r²SCAN gives the neutral Sn self-interstitial in SnCdCl₆ in No. 148 (periodic cell with 32 atoms) (remark: doubtful: the result may have an error that comes from the set-up or the analysis) a maximum atomic displacement in the host lattice of 2.668 Å.

AM05 gives Al₂Ni₂PtRu in No. 99 a mean density of states in a window of roughly ±0.4 eV centred on EF of 0.873 states/eV per atom.

r2SCAN+SOC predicts that a neutral He interstitial in Nb2AlSb3 in P-4m2 (24-atom cell) has a mean density of states in a window of roughly ±0.4 eV centred on EF of 0.240 states/eV per atom.

GAM predicts that the IrMn₂Hf₃(101) surface in No. 123 (12.0 Å thick film) has a net magnetic moment μ of 0.4 μB per atom.

HSE12s predicts that the Fe₂LuSi₂(100) surface in No. 139 (5.8 Å thick film) has a net magnetic moment μ of 1.2 μB per atom.

HSE gives Y2Pt3NiGe4 in C222 (remark: doubtful: it relaxed to a cell whose proportions differ from the given one's by over 8%) a mean density of states in a window of roughly ±0.4 eV centred on EF of 0.387 states/eV per atom.

SG4 gives a film with its surfaces parallel to the (110) planes of Ga₂Pd₂PtRh (around 7 Å in thickness, indices relative to the ordered structure's axes, outermost Ga exchanged for Al) a mean density of states in a window of roughly ±0.2 eV centred on EF of 0.577 states/eV per atom.

HSE03 gives a (101̄1)-oriented surface of Hf₃N₄ (trihafnium tetranitride) in No. 166 (14.6 Å thick film) a CBM depth below vacuum of 4.0 eV.